First-principles data

r²SCAN run on Li3SmSb2 [P-3m1], neutral Li vacancy, site 1a at 0 0 0, Li-rich finished: formation energy = 1.1 eV